crystal, space group, system, functional, remark, A_iso(¹⁷⁷Hf) [MHz], dipolar ¹⁷⁷Hf hyperfine coupling constant T (A∥ = a_iso + 2T) [MHz]
monoclinic HfO2, P21/c, "Ag on Hf's site, charge +2, spin 1/2, about C1 symmetry, nucleus: Hf with 7 O at 2.02 to 2.24 Å, 2.15 Å from the atom with the most spin", HSE06, the isotropic part lacks core polarization, -18.7, 0.59